{"compound": "AuSbS₂", "space_group": "P-1", "method": "DFT-r2SCAN", "calculated smallest valence-to-conduction band gap at the same k-point [eV]": 1.588}
{"compound": "Y₄SbAsSe₂", "space_group": "P2/m", "system": "neutral As-on-Se antisite (site 1 of 2), 32-atom cell, μi = μi(pure element)", "method": "r2SCAN+SOC", "remark": "doubtful: it includes the strain energy of another functional's geometry", "defect formation enthalpy ΔHf [eV]": 0.4}
{"compound": "SrCaSn(110) slab", "space_group": "F-43m", "system": "10.9 Å thick", "method": "HSEsol", "calculated electronic band gap [eV]": 0.8}
{"compound": "ZrAu3", "space_group": "Pmmn", "system": "(100) surface, 12.0 Å film", "method": "WC", "remark": "doubtful: it includes the strain energy of another functional's geometry", "specific surface energy [J/m²]": 1.5}
{"compound": "MnSnPb", "space_group": "Ima2", "method": "DFT-r2SCAN", "magnetic moment per atom [μ_B/atom]": 1.1}
{"compound": "ScGaMgO₄", "space_group": "R3m", "system": "Li on the Mg site, substituted fraction x = 1/4", "method": "DFT-PBEsol", "remark": "doubtful: the moment doesn't fit the electron count, so bands are partly filled on this k-mesh", "net μ_spin per cell [μ_B]": 0.895, "largest local magnetic moment (spin contribution) [μ_B]": 0.111}
{"compound": "V2IrC", "space_group": "R3m", "system": "(11-20) surface, 5.6 Å film", "method": "SevenNet-0 (machine-learned potential)", "specific surface energy [J/m²]": 2.9}
{"compound": "SrScAgSeTe₂(010) slab", "space_group": "Cmcm", "system": "14.1 Å thick", "method": "PET-OMAD-S+D3(BJ) (machine-learned potential)", "specific surface energy [J/m²]": 1.0}